Simulation summary

Q: What does PBEsol give for B11 TiAu (P4/nmm)?
A: The bulk modulus B_0 is 162 GPa.